compound	space group	theory	result
Cu₆Zn₈Al	R3̄	r²SCAN	resistivity times mean free path along worst axis 9.93 ×10⁻¹⁶ Ω m²
CuPt₂F₁₂	P1̄	r2SCAN+U+rVV10	resistivity times mean free path along worst axis 128 ×10⁻¹⁶ Ω m²; spin polarisation of current -100 %
CoZn₆	Cmmm	r²SCAN	resistivity times mean free path along worst axis 33.7 ×10⁻¹⁶ Ω m²
Y2PdGeSi	C2/m	r²SCAN	resistivity times mean free path along worst axis 41.7 ×10⁻¹⁶ Ω m²; spin polarisation of current 7 %
Sc₄Nb₂Si₃C₃	C2/c	r²SCAN	resistivity times mean free path along worst axis 57.3 ×10⁻¹⁶ Ω m²
Ba3Mg2Ag7	R-3m	r²SCAN	resistivity times mean free path along worst axis 26.7 ×10⁻¹⁶ Ω m²
ScNi2Rh	P4/mmm	r²SCAN	resistivity times mean free path along worst axis 10.1 ×10⁻¹⁶ Ω m²; spin polarisation of current -9 %
MgSi	Cmcm	r²SCAN	resistivity times mean free path along worst axis 17.6 ×10⁻¹⁶ Ω m²
Cu₂PSe₄	I4̄2m	r²SCAN	resistivity times mean free path along worst axis 21.4 ×10⁻¹⁶ Ω m²
Ce2UNpN4	P2/m	r²SCAN	resistivity times mean free path along worst axis 38.8 ×10⁻¹⁶ Ω m²
MnRhSi	Ima2	r²SCAN	resistivity times mean free path along worst axis 61.2 ×10⁻¹⁶ Ω m²; spin polarisation of current 10 %
GdPdSb	P63mc	r²SCAN	resistivity times mean free path along worst axis 160 ×10⁻¹⁶ Ω m²